Simulation summary

Crystal  Symmetry  Functional  Result
C₇H₅NS₅  P1̄  r2SCAN+D3(BJ)  d_max from S to its first coordination shell 1.703 Å
ordered CaLaSb₀.₇₅As₀.₂₅  Amm2  MACE-MPA-0 (machine-learned potential)  softest optical mode frequency at q = 0 (negative if unstable) 27.69 cm⁻¹
SrTaH7  P21/m  r²SCAN  ΔEf -0.2 eV/atom
FeSnSi₂  Cmcm  revTPSS  mean density of states in a window of roughly ±0.2 eV centred on EF 0.439 states/eV per atom